Calculated properties

Formula	Space group	System	Functional	Remark	Result
A15 W3Si	Pm-3n	-	HSE	-	bulk modulus B 306 GPa
BaAuGe	P213	Al substituting for Ge, 1 in 8	r²SCAN	-	a 6.945 Å; ⟨dNN⟩ (dopant site, 3-fold coordination) 2.471 Å; relative variation of the volume per atom 0.238 %
AgCl3Sn	R-3	-	GGA-PBEsol	doubtful	static dielectric constant 17.2
CaPtAs	P-6m2	neutral Pt-on-As antisite, 24-atom cell, from the pure elements	LAK	doubtful: it includes the strain energy of another functional's geometry	formation energy 1.34 eV